PBEsol + Landauer transport gives the Σ55 (756)[11-2] symmetric tilt grain boundary in fcc Al (remark: the same calculation in r2SCAN missed its lab check) a specific resistance of 0.275 fΩ m², a mean electron reflection probability of 28.8 % and a Landauer conductance per area of 1.047 ×10¹⁵ S/m².

PBEsol + Landauer transport predicts that the hcp Ru(0001) / 7.3 O atoms per nm² / CsCl-type NiAl(110) junction (listed bottom to top, 13:7 surface-cell match, strain ≤ 1.1%, close-packed rows parallel) (remark: the same calculation in r2SCAN missed its lab check on sharp joins of pure metals; an idealized interface; a lower structure may exist) has a specific resistance of 1.83 fΩ m², a mean electron reflection probability (incident from the lower Ru) of 77.2 %, a mean electron reflection probability (incident from the upper NiAl) of 63.0 % and a Landauer conductance per area of 0.3825 ×10¹⁵ S/m².

PBEsol + Landauer transport gives the Σ33 (554)[1-10] symmetric tilt grain boundary in bcc W (remark: the same calculation in r2SCAN missed its lab check) a specific resistance of 1.44 fΩ m², a mean electron reflection probability of 57.2 % and a Landauer conductance per area of 0.3974 ×10¹⁵ S/m².

r2SCAN + Landauer transport gives the fcc Au Σ3 [1-10] ATGB with (55-1)/(117) planes (remark: this method missed its lab check) a specific resistance of 0.170 fΩ m², a mean electron reflection probability (incident from the (55-1) grain) of 14.2 %, a mean electron reflection probability (incident from the (117) grain) of 12.0 % and a Landauer conductance per area of 0.7703 ×10¹⁵ S/m².

r2SCAN + Landauer transport gives the [001] symmetric tilt Σ13(510) boundary of fcc Cu (remark: this method missed its lab check) a specific resistance of 0.111 fΩ m², a mean electron reflection probability of 11.2 % and a Landauer conductance per area of 1.003 ×10¹⁵ S/m².

r2SCAN + Landauer transport gives the symmetric tilt grain boundary in hcp Zr with tilt axis [1-100] and grain boundary plane (11-21) (remark: this method missed its lab check) a specific resistance of 1.86 fΩ m², a mean electron reflection probability of 47.9 % and a Landauer conductance per area of 0.2579 ×10¹⁵ S/m².

LAK + Landauer transport predicts that the Σ43 (335)[1-10] symmetric tilt grain boundary in fluorite CoSi2 (remark: the same calculation in r2SCAN missed its lab check on pure metals' clean boundaries) has a specific resistance of 3.19 fΩ m², a mean electron reflection probability of 72.1 % and a Landauer conductance per area of 0.2259 ×10¹⁵ S/m².

PBEsol + Landauer transport gives the hcp Ru(0001) / I4/mmm Pt2Si(112) junction (listed bottom to top, 15:4 surface-cell match, strain ≤ 1.9%, close-packed rows parallel) (remark: the same calculation in r2SCAN missed its lab check on sharp joins of pure metals; an idealized interface) a specific resistance of 1.65 fΩ m², a mean electron reflection probability (incident from the lower Ru) of 77.3 %, a mean electron reflection probability (incident from the upper Pt2Si) of 49.9 % and a Landauer conductance per area of 0.3849 ×10¹⁵ S/m².

PBEsol + Landauer transport gives the C54 TiSi2(001) / 4 atomic planes of W2N (fcc metal with ordered N in half of its octahedral holes)(001) / C54 TiSi2(001) junction (listed from the bottom up, matched at 7:8:7 surface cells, strained by up to 2.5%, each crystal's close-packed rows turned from the last one's by 14° then 14°, with a the shortest axis and c the longest) (remark: the same calculation in r2SCAN missed its lab check on sharp joins of pure metals; an idealized interface; a layer is distorted or partly rebuilt) a specific resistance of 4.39 fΩ m², a mean electron reflection probability of 69.9 % and a Landauer conductance per area of 0.1593 ×10¹⁵ S/m².

r2SCAN + Landauer transport gives the fcc Cu(111) / about 15 Å of melt-quenched TaN / fcc Cu(111) junction (the lowest in energy of 3 small samples, listed from the bottom up, close-packed rows parallel, the two leads aligned) (remark: this method missed its lab check on sharp joins of pure metals; a learned potential made the glass) a specific resistance of 6.39 fΩ m², a mean electron reflection probability of 87.7 % and a Landauer conductance per area of 0.1373 ×10¹⁵ S/m².

LDA + Landauer transport gives the Σ11 (113) twin boundary in B20 CoSi (remark: the same calculation in r2SCAN missed its lab check on pure metals' clean boundaries; sensitive to the cell, as the crystal has few channels; its magnetic state is unsure) a specific resistance of 32.3 fΩ m², a mean electron reflection probability of 71.7 % and a Landauer conductance per area of 0.02222 ×10¹⁵ S/m².

LAK + Landauer transport predicts that the symmetric tilt grain boundary in hcp Re with tilt axis [1-100] and grain boundary plane (11-23) (remark: the same calculation in r2SCAN missed its lab check) has a specific resistance of 0.964 fΩ m², a mean electron reflection probability of 54.0 % and a Landauer conductance per area of 0.5600 ×10¹⁵ S/m².

LAK + Landauer transport gives the Rh2Si-terminated MnP-type RhSi(101) / 7.7 O atoms per nm² / Rh2Si-terminated MnP-type RhSi(101) junction (listed from the bottom up, close-packed rows parallel, the two leads twinned) (remark: the same calculation in r2SCAN missed its lab check on sharp joins of pure metals; an idealized interface; may not be converged; sensitive to the cell, as the crystal has few channels; a lower structure may exist) a specific resistance of 14.2 fΩ m², a mean electron reflection probability of 71.8 % and a Landauer conductance per area of 0.05051 ×10¹⁵ S/m².

PBEsol + Landauer transport predicts that the bcc Mo(110) / C11b WSi2(110) junction (lower crystal first, 10:4 ratio of surface cells, max. strain 0.7%, 5° between close-packed directions of adjacent crystals) (remark: the same calculation in r2SCAN missed its lab check on sharp joins of pure metals; an idealized interface; sensitive to the cell, as the crystal has few channels; a lower structure may exist) has a specific resistance of 8.29 fΩ m², a mean electron reflection probability (incident from the lower Mo) of 93.3 %, a mean electron reflection probability (incident from the upper WSi2) of 41.0 % and a Landauer conductance per area of 0.08096 ×10¹⁵ S/m².

PBEsol + Landauer transport predicts that the Σ35 (513)[11-2] symmetric tilt grain boundary in rock-salt TaC (remark: the same calculation in r2SCAN missed its lab check on pure metals' clean boundaries) has a specific resistance of 1.13 fΩ m², a mean electron reflection probability of 54.9 % and a Landauer conductance per area of 0.4858 ×10¹⁵ S/m².

LAK + Landauer transport predicts that the bcc Mo(110)/Si (3.6 atoms/nm²)/bcc Mo(110) interface (listed in order from bottom to top, close-packed rows aligned in plane) (remark: the same calculation in r2SCAN missed its lab check on sharp joins of pure metals; an idealized interface) has a specific resistance of 0.593 fΩ m², a mean electron reflection probability of 39.8 % and a Landauer conductance per area of 0.6717 ×10¹⁵ S/m².